First-principles data

## KMgHBr2 (Pmmm), on the lattice of RbMgHBr2
HSE06@PBE results
computed smallest direct gap: 5.409 eV

## BaCaTi2O6 (Fm-3m)
PET-OMAD-S+D3(BJ) (machine-learned potential) results
remark: without LO-TO splitting
top optical phonon: 824 cm⁻¹

## Al4PSb3 (P-4m2), +3% shear strain between [001] and [110]
PET-MAD-S 1.6 (machine-learned potential) results
remark: without LO-TO splitting
top optical phonon: 386 cm⁻¹

## RuAu$_{4}$ (R$\bar{3}$m), +0.75% biaxial strain in the (0001) plane
GGA-PBE results
volume: 17.2 Å³ per atom